Q: What does ωB97M-V/SMD//B3LYP-D4 give for the aqueous cleavage of the Si-Sb bond of Si(OH)3-SbH2 (a cluster model of antimony-doped silicon) by HF2⁻ (3 further explicit waters, etchant at 1 mol/L, associative path) (remark: this method missed its lab check)?
A: The Gibbs energy barrier at 25 °C (largest rise from the reactants or any minimum reached first) is 53.2 kJ/mol, the log10 of the Eyring rate per bond in s⁻¹ (25 °C, 1 mol/L of etchant) is 3.5 and the log10 of the second-order Eyring rate constant per bond in L mol⁻¹ s⁻¹ (25 °C, dilute limit) is 3.5.

Task: estimate the PBE0-D3(BJ)/SMD//B3LYP-D4 result for the gallium silicate model compound SiF3-OGa(OH)2(H2O) undergoing Si–O cleavage by HF2⁻ in aqueous medium (extra explicit waters: 3, etchant: 1 M, mechanism: associative) (remark: this method missed its lab check; the metal has fewer neighbors than in many solids, so may react far more easily than its film; the metal may hold too few waters; forms with a further bridge, which can be much lower, were left out).
Answer: Gibbs energy barrier at 25 °C (largest rise from the reactants or any minimum reached first) 44.2 kJ/mol and log10 of the Eyring rate per bond in s⁻¹ (25 °C, 1 mol/L of etchant) 5.1

Task: estimate the ωB97M-V/SMD//B3LYP-D4 result for the aqueous cleavage of the Ge-Si bond of Ge(OH)-Si at a corner of a ten-atom cage cut from silicon and capped with H, as on a (111) face, with Si elsewhere (a cluster model of SiGe) by OH⁻ (3 further explicit waters, etchant at 1 mol/L, an alternative to the lowest path found, associative path) (remark: this method missed its lab check; ωB97M-V's barriers for Ge and SiGe are far above those from measured etch rates).
Answer: Gibbs energy barrier at 25 °C (largest rise from the reactants or any minimum reached first) 100.0 kJ/mol

Task: estimate the LC-ωPBE-D3(BJ)/SMD//B3LYP-D4 result for aqueous HF cleavage of the B-N bond of the B(NH2)2-NHB(NH2)2 cluster, a model of boron nitride (extra explicit waters: 3, etchant: 1 M, mechanism: associative) (remark: this method missed its lab check; probably overstates the barrier, as another protonated group would leave first).
Answer: Gibbs energy barrier at 25 °C (largest rise from the reactants or any minimum reached first) 44.7 kJ/mol and log10 of the Eyring rate per bond in s⁻¹ (25 °C, 1 mol/L of etchant) 5.0

Q: What does DLPNO-CCSD(T)/CBS//B3LYP-D4 plus ωB97M-V/SMD solvation give for H3O⁺-mediated Si–O bond hydrolysis in SiF3–OSiH3 (SiO2 cluster model) in aqueous solution (extra explicit waters: 4, etchant: 1 M, mechanism: associative) (remark: this method missed its lab check; probably too high, as the hydronium must stay beside the bond)?
A: The Gibbs energy barrier at 25 °C (largest rise from the reactants or any minimum reached first) is 66.9 kJ/mol and the log10 of the Eyring rate per bond in s⁻¹ (25 °C, 1 mol/L of etchant) is 1.1.

Task: estimate the ωB97M-V/SMD//B3LYP-D4 result for the aqueous oxidation of the Si-Si bond of Si(OH)3-SiH2PH2 (a cluster model of phosphorus-doped silicon) by HO2⁻ (explicit solvation by 3 extra waters, 1 molar etchant, oxidation in more than one elementary step) (remark: this method missed its lab check).
Answer: Gibbs energy barrier at 25 °C (largest rise from the reactants or any minimum reached first) 43.6 kJ/mol, log10 of the Eyring rate per bond in s⁻¹ (25 °C, 1 mol/L of etchant) 5.2 and log10 of the second-order Eyring rate constant per bond in L mol⁻¹ s⁻¹ (25 °C, dilute limit) 8.1

Q: What does LC-ωPBE-D3(BJ)/SMD//B3LYP-D4 give for the aqueous-phase reaction of the HF2⁻ anion with the cyclic silicon nitride cluster SiF2NH(SiH2NH)3 that breaks the Si–N bond of SiF2-NH (extra explicit waters: 3, etchant: 1 M, mechanism: associative) (remark: this method missed its lab check; ωB97M-V's Si-N barriers are far below those from measured etch rates)?
A: The Gibbs energy barrier at 25 °C (largest rise from the reactants or any minimum reached first) is 37.2 kJ/mol and the log10 of the Eyring rate per bond in s⁻¹ (25 °C, 1 mol/L of etchant) is 6.3.

Q: What does r²SCAN-D4/SMD//B3LYP-D4 give for OH⁻(aq) cleavage of the Si-B linkage in SiF3-BH3⁻, a cluster representing boron-doped silicon (extra explicit waters: 3, etchant: 1 M, mechanism: associative) (remark: this method missed its lab check; continuum solvation is poor at so high a charge)?
A: The Gibbs energy barrier at 25 °C (largest rise from the reactants or any minimum reached first) is 91.1 kJ/mol and the log10 of the Eyring rate per bond in s⁻¹ (25 °C, 1 mol/L of etchant) is -3.2.

Task: estimate the LC-ωPBE-D3(BJ)/SMD//B3LYP-D4 result for the Si(OH)3-Si(SiH3)2GeH3 + HF reaction in water (Si-Si cleavage, SiGe cluster model) (extra explicit waters: 3, etchant: 1 M, mechanism: associative) (remark: this method missed its lab check).
Answer: Gibbs energy barrier at 25 °C (largest rise from the reactants or any minimum reached first) 69.6 kJ/mol and log10 of the Eyring rate per bond in s⁻¹ (25 °C, 1 mol/L of etchant) 0.6

Q: What does ωB97M-V/C-PCM//B3LYP-D4 give for the aqueous cleavage of the Ge-Ge bond of Ge(GeH3)(OH)2-GeH3 (a cluster model of germanium) by F⁻ (6 further explicit waters, etchant at 1 mol/L, associative path) (remark: this method missed its lab check; ωB97M-V's barriers for Ge and SiGe are far above those from measured etch rates)?
A: The Gibbs energy barrier at 25 °C (largest rise from the reactants or any minimum reached first) is 98.1 kJ/mol and the log10 of the Eyring rate per bond in s⁻¹ (25 °C, 1 mol/L of etchant) is -4.4.

Task: estimate the PBE0-D3(BJ)/SMD//B3LYP-D4 result for HO2⁻-mediated Ge–Ge bond oxidation of the Ge model cluster GeH2(GeH3)–GeH3 in water (6 extra explicit waters, c(etchant) = 1 mol/L, oxidation in one step) (remark: this method missed its lab check; ωB97M-V's barriers for Ge and SiGe are far above those from measured etch rates).
Answer: Gibbs energy barrier at 25 °C (largest rise from the reactants or any minimum reached first) 115.7 kJ/mol and log10 of the Eyring rate per bond in s⁻¹ (25 °C, 1 mol/L of etchant) -7.5

Task: estimate the r²SCAN-D4/SMD//B3LYP-D4 result for the Si-O bond-breaking step in wet etching of SiO2 (modeled by the Si(OH)2F-OSiH3 cluster) by liquid water (no added explicit water, 1 mol L⁻¹ etchant, alternative associative mechanism to the lowest-lying path found) (remark: this method missed its lab check).
Answer: Gibbs energy barrier at 25 °C (largest rise from the reactants or any minimum reached first) 119.1 kJ/mol